At the optPBE-vdW level, Pd₃HfSc₂Ge₃ (Amm2, No. 38) shows a theoretical band gap of 0.0 eV.

At the LDA level, the (0 1 0) AlAgZr surface (Cmcm, No. 63) (d_slab = 8.0 Å) shows a theoretical band gap of 0.0 eV.

At the PBEsol level, the (11-20) surface of Mg3TiRh4 (R-3m) (4.3 Å film) shows a theoretical band gap of 0.0 eV.

At the LDA level, a (112̄0) surface slab of Ge₄C (~7 Å thick ({110} of the parent cubic lattice)) shows a theoretical band gap of 0.0 eV.